[HSE06 hybrid DFT] monoclinic hafnia (P2₁/c), pair made of a Sn-for-Hf substitution and a S-for-O substitution, charge -1, spin 1/2, on the O site with 3 Hf at a mean 2.08 Å, about C1 symmetry, nucleus: O with 3 Hf at 2.11 to 2.19 Å, 2.46 Å from the atom with the most spin (remark: this charge is never the stable one): a_iso(¹⁷O) = -34.2 MHz, ¹⁷O dipolar hyperfine coupling T (A∥ = a_iso + 2T) = -4.45 MHz, nuclear quadrupole coupling constant of ¹⁷O = -0.69 MHz, EFG asymmetry (Vxx − Vyy)/Vzz = 0.69, Voronoi spin population of the atom = 0.044 electrons, net s-electron spin within the atom's projector augmented-wave sphere = 0.004 electrons
[HSE06 hybrid DFT] alpha-aluminum oxide (R-3c), pair made of a Si-for-Al substitution and a N-for-O substitution, charge +1, spin 1/2, about C1 symmetry, nucleus: O with 1 Si at 1.86 Å and 3 Al at 1.89 to 2.01 Å, 2.56 Å from the atom with the most spin: a_iso(¹⁷O) = -8.01 MHz, ¹⁷O dipolar hyperfine coupling T (A∥ = a_iso + 2T) = -5.80 MHz, nuclear quadrupole coupling constant of ¹⁷O = 2.77 MHz, EFG asymmetry (Vxx − Vyy)/Vzz = 0.82, Voronoi spin population of the atom = 0.031 electrons, net s-electron spin within the atom's projector augmented-wave sphere = 0.001 electrons